First-principles data

With r²SCAN+D3(BJ), we obtain for NaAgCl2 in P4/mmm, No. 123 (1/1 superlattice) a hole mass (harmonic mean over directions) of 0.692 m_e.
With PBEsol, we obtain for ordered Zn0.5Cd0.5Se0.5Te0.5 in Pmm2, No. 25 (3/3 superlattice) a hole mass (harmonic mean over directions) of 0.153 m_e.
Calculations on Cs2SnPbCl6 in P4/mmm, No. 123 (2/2 superlattice) with PBEsol yield a hole mass (harmonic mean over directions) of 0.116 m_e.
Calculations on defect chalcopyrite CdAl2S4 with PBEsol (remark: doubtful) yield a hole mass (harmonic mean over directions) of 1.900 m_e.
With PBEsol, we obtain for AlGaAs2 in P3m1 (4 + 4 superlattice) a hole mass (harmonic mean over directions) of 0.173 m_e.
Calculations on ordered In0.5Al0.5As0.5P0.5 in Pmm2, No. 25 with PBE yield a hole mass (harmonic mean over directions) of 0.186 m_e.
With PBEsol, we obtain for ordered LaBr1.5Cl1.5 in P-3, No. 147 (2/2 superlattice) (remark: doubtful) a hole mass (harmonic mean over directions) of 1.169 m_e.
With PBE, we obtain for ordered CsNaTe0.5S0.5 in P21/m, No. 11 (2/2 superlattice) (remark: doubtful) a hole mass (harmonic mean over directions) of 1.151 m_e.
Calculations on In3Ga3P5As in Cm, No. 8 (1/1 superlattice) with PBE yield a hole mass (harmonic mean over directions) of 0.149 m_e.
With LDA, we obtain for ordered In0.5Ga0.25Al0.25P in Pmm2, No. 25 a hole mass (harmonic mean over directions) of 0.206 m_e.
With GLLB-SC, we obtain for ordered Cd0.5Mg0.25Zn0.25Te in I-4, No. 82 (1/1 superlattice) a hole mass (harmonic mean over directions) of 0.281 m_e.
Calculations on cinnabar HgTe with PBE yield a hole mass (harmonic mean over directions) of 0.648 m_e. In experiments on HgTe (F-43m), the hole mass is 0.5 m_e (density-of-states).
With LDA, we obtain for NaLiZn3Te4 in F-43m, No. 216 (2/2 superlattice) a hole mass (harmonic mean over directions) of 0.248 m_e.
Calculations on wurtzite AlP with r2SCAN yield a hole mass (harmonic mean over directions) of 0.461 m_e.
Calculations on Cd4Zn2Se3S3 in Pm, No. 6 (1/1 superlattice) with revPBE+D3(BJ) yield a hole mass (harmonic mean over directions) of 0.279 m_e.
Calculations on ordered Sn0.5Si0.5O2 in F-43m, No. 216 with LDA (remark: doubtful) yield a hole mass (harmonic mean over directions) of 2.176 m_e.
With LDA, we obtain for ordered Mg0.25Cd0.25Zn0.5O in P-4m2, No. 115 (1/1 superlattice) a hole mass (harmonic mean over directions) of 0.520 m_e, a shear modulus (Hill average) of 32.21 GPa, a Young's modulus (Hill average) of 89.83 GPa, an elastic constant C11 of 205.3 GPa, an elastic constant C12 of 86.86 GPa and an elastic constant C13 of 132.1 GPa.
With PBEsol, we obtain for NaAgIn2Se4 in Pc (2 + 2 superlattice) a hole mass (harmonic mean over directions) of 0.178 m_e.
With PBE, we obtain for Y2TlInO2Se2 in Pmm2 (1 + 1 superlattice) a hole mass (harmonic mean over directions) of 1.155 m_e.
Calculations on CsAuO in Cmcm, No. 63 with r2SCAN (remark: doubtful) yield a hole mass (harmonic mean over directions) of 1.925 m_e.
Calculations on ordered Cd0.75Zn0.25S0.5Se0.5 in Pm, No. 6 with PBEsol yield a hole mass (harmonic mean over directions) of 0.237 m_e.
Calculations on ordered Ga0.5Al0.5P in P-4m2, No. 115 with GLLB-SC yield a hole mass (harmonic mean over directions) of 0.319 m_e.
Calculations on WSeS in P-3m1, No. 164 (2/2 superlattice) with GFN1-xTB (tight binding) yield a hole mass (harmonic mean over directions) of 0.727 m_e.
Calculations on CsSnCl2Br perovskite in P4/mmm, No. 123 with MS2 yield a hole mass (harmonic mean over directions) of 0.073 m_e.
Calculations on Al3AsSb2 in P3m1, No. 156 with revPBE+D3(BJ) yield a hole mass (harmonic mean over directions) of 0.175 m_e.
Calculations on AgAlSeS in I212121, No. 24 (1/1 superlattice) with PBEsol (remark: doubtful) yield a hole mass (harmonic mean over directions) of 0.531 m_e.
With PBE, we obtain for ordered Mg0.5Zn0.5S0.75Se0.25 in Cm, No. 8 (2/2 superlattice) a hole mass (harmonic mean over directions) of 0.485 m_e.
Calculations on AlGaN2 in P-6m2 (1 + 1 superlattice) with PBE yield a hole mass (harmonic mean over directions) of 0.418 m_e.
Calculations on ordered SrZr0.5Ti0.5O3 in P4/mmm, No. 123 (2/2 superlattice) with PBE (remark: doubtful) yield a hole mass (harmonic mean over directions) of 1.414 m_e.
Calculations on LaScAg2O4 in P2/m, No. 10 (1/1 superlattice) with PBEsol (remark: doubtful) yield a hole mass (harmonic mean over directions) of 0.890 m_e.
With LDA, we obtain for BaSrCuO2Br in R3m (1 + 1 superlattice) (remark: doubtful) a hole mass (harmonic mean over directions) of 6.781 m_e.
With PBE, we obtain for HfGeZr2O8 in P1, No. 1 (1/1 superlattice) (remark: doubtful) a hole mass (harmonic mean over directions) of 1.826 m_e.